DFT results

| compound | space group | case | method | remark | result |
|---|---|---|---|---|---|
| MgV$_{4}$O$_{10}$ | #38 | substitutional Cr impurity at the vanadium site (Cr$_{V}$) (8-fold site), 25% Cr | DFT (r2SCAN) | doubtful: the average over energy may be far from the value at the Fermi level itself, and can even change the other way | near-Fermi-level density of states (DOS, window half-width ≈ 0.4 eV) 0.160 states/eV per atom |
| AsSCl | #156 | - | rVV10 | - | m$_{e}$* 0.52 mₑ |